First-principles data

CoIr2Ru, (100) film, thickness ≈ 8 Å, indexed as {110} in the underlying tetragonal cell, Pt substituted for the outermost Ru by DFT-PBEsol (remark: doubtful) => net magnetic moment μ 0.0 Bohr magnetons per atom
RuPu [No. 221], (110) face, 4.7 Å thick film by mBEEF (remark: doubtful) => net magnetic moment μ 2.2 Bohr magnetons per atom
Mn2GdSi2 [No. 139], (100) face, 5.8 Å thick film by DFT-HSE06 => net magnetic moment μ 2.9 Bohr magnetons per atom
CrFeYSi2 [No. 119], (100) face, 5.8 Å thick film by DFT-PBEsol => net magnetic moment μ 0.7 Bohr magnetons per atom
Ni4Fe5Mn [No. 99], (110) face, 6.9 Å thick film by DFT-PBEsol => net magnetic moment μ 1.9 Bohr magnetons per atom
FeRuSrGe2 [No. 119], (100) face, 8.2 Å thick film by DFT-r2SCAN => net magnetic moment μ 0.5 Bohr magnetons per atom
Al4Cr [No. 87], (001) face, 10.3 Å thick film by DFT-r2SCAN => net magnetic moment μ 0.6 Bohr magnetons per atom
Cr2TaNbC4 [R-3m], (11-20) surface, 6.1 Å film by DFT-PBEsol => net magnetic moment μ 0.1 Bohr magnetons per atom
IrFe5 [No. 65] by HISS => net magnetic moment μ 2.6 Bohr magnetons per atom
AlFeRuTi [No. 216], (110) face, 4.2 Å thick film by DFT-r2SCAN (remark: doubtful) => net magnetic moment μ 0.4 Bohr magnetons per atom
NiCo2Fe2 [No. 160], (11-20) face, 4.9 Å thick film by HSE12s => net magnetic moment μ 2.3 Bohr magnetons per atom
CrHfP, (001) film, thickness ~8 Å, Fe replacing the outermost Hf atoms by DFT (LDA) => net magnetic moment μ 0.0 Bohr magnetons per atom
MoTa4, (001) film, film thickness ~8 Å, {100}-oriented with respect to the parent cubic axes, Zr in place of the outermost Ta by DFT (LDA) (remark: doubtful: a missing or small moment may come from starting with too little spin, or none) => net magnetic moment μ 0.0 Bohr magnetons per atom
Ni4Zn [R-3m], (10-11) surface, 4.3 Å film by DFT-HSE06 (remark: doubtful: the cells may be in different spin or electronic states, so their differences needn't come from the stated change) => net magnetic moment μ 0.7 Bohr magnetons per atom
Ga2Fe6B [No. 189] by DFT-PBEsol => net magnetic moment μ 1.4 Bohr magnetons per atom
Ni4Au5 [No. 139] by DFT-r2SCAN => net magnetic moment μ 0.2 Bohr magnetons per atom
Al5V [No. 182], (10-10) face, 8.4 Å thick film by DFT-PBEsol => net magnetic moment μ 0.2 Bohr magnetons per atom
CuBaF6 [No. 166] by DFT-r2SCAN => net magnetic moment μ 0.1 Bohr magnetons per atom
FeCo3Ni8 [P-31m], (10-10) surface, 11.0 Å film by DFT-PBEsol => net magnetic moment μ 1.1 Bohr magnetons per atom
Sn2FeSr3O9 [No. 164] by DFT-HSE06 => net magnetic moment μ 0.3 Bohr magnetons per atom
NiMg3O4 [No. 65] by PBEsol+U => net magnetic moment μ 0.2 Bohr magnetons per atom
NiMnIn2O6 [No. 14], (010) face, 8.0 Å thick film by DFT-PBEsol => net magnetic moment μ 0.5 Bohr magnetons per atom
Mn2TaB4 [No. 71] by vdW-DF2 => net magnetic moment μ 0.5 Bohr magnetons per atom
Ni3Pd [No. 166], (10-10) face, 5.2 Å thick film by DFT-PBEsol => net magnetic moment μ 0.6 Bohr magnetons per atom
CrGaSe3 [Cmc21] by DFT-PBEsol => net magnetic moment μ 0.6 Bohr magnetons per atom
Pd3Co5 [No. 156], (11-20) face, 5.2 Å thick film by HISS (remark: doubtful: the run may have ended in a false, metastable or unconverged electronic or spin state) => net magnetic moment μ 1.4 Bohr magnetons per atom
Ru3Ca2O8 [No. 12], (110) face, 9.9 Å thick film by HSE03 => net magnetic moment μ 0.2 Bohr magnetons per atom
CoCu4, (0001) film, about 10 Å thick ({111} on the underlying cubic axes), with Ru for the outermost Cu by rVV10+SOC => net magnetic moment μ 0.4 Bohr magnetons per atom
rock-salt PuAs, (001) face, 11.5 Å thick film by DFT-PBEsol => net magnetic moment μ 2.5 Bohr magnetons per atom
Zn2Pu [No. 227] by DFT (LDA) => net magnetic moment μ 1.8 Bohr magnetons per atom
CoPd2Ni5 [Immm], (001) surface, 22.5 Å film by r2SCAN+rVV10 => net magnetic moment μ 0.8 Bohr magnetons per atom
Co2RhFe3 [No. 123], (110) face, 8.1 Å thick film by DFT-HSE06 => net magnetic moment μ 2.3 Bohr magnetons per atom